Calculated properties

| Formula | Space group | Functional | Result |
|---|---|---|---|
| tetragonal CdI₂ | P4₂/nmc | r2SCAN | electron effective mass for density of states calculations 0.27 m₀; minimum directional electron effective mass 0.27 m₀; electron effective mass in the heaviest direction 0.30 m₀; splitting between the lowest and next conduction bands at the conduction band minimum 1.23 eV; hole density-of-states effective mass 3.42 m₀; hole effective mass in the lightest direction 1.33 m₀ |
| tetragonal In₂Cd₅Te₈ | I4̄m2 | r2SCAN+rVV10 | electron effective mass for density of states calculations 0.14 m₀; minimum directional electron effective mass 0.14 m₀; electron effective mass in the heaviest direction 0.17 m₀; splitting between the lowest and next conduction bands at the conduction band minimum 0.16 eV; hole density-of-states effective mass 2.75 m₀; hole effective mass in the lightest direction 0.61 m₀ |
| monoclinic Sc₂MgTe₂Br₄ | C2/m | r2SCAN+rVV10 | electron effective mass for density of states calculations 1.82 m₀; minimum directional electron effective mass 0.34 m₀; splitting between the lowest and next conduction bands at the conduction band minimum 0.34 eV; hole density-of-states effective mass 1.85 m₀; hole effective mass in the lightest direction 0.22 m₀; effective hole mass m_h* along the direction of largest mass 22.16 m₀ |
| orthorhombic Ag₂SrGeSe₄ | I222 | r2SCAN+rVV10 | electron effective mass for density of states calculations 0.48 m₀; minimum directional electron effective mass 0.36 m₀; electron effective mass in the heaviest direction 0.45 m₀; splitting between the lowest and next conduction bands at the conduction band minimum 2.00 eV; hole density-of-states effective mass 0.37 m₀; hole effective mass in the lightest direction 0.27 m₀ |